DFT results

Within r2SCAN+rVV10, Ni(NH<sub>3</sub>)<sub>2</sub>C<sub>2</sub>O<sub>4</sub> (space group C2/m, #12) is found to have a largest atomic moment of 1.65 μB, a magnetisation of 0.00 T and a lead of parallel spins over the best other order of -16 meV per magnetic atom.

intermetallic FeCuZn (space group P4/nmm, #129) was studied in DFT (r2SCAN), where its largest atomic moment equals 2.75 μB, its magnetisation equals 0.00 T, its size of the spin polarisation at Fermi level equals 0.00 % and its lead of parallel spins over the best other order equals -23 meV per magnetic atom.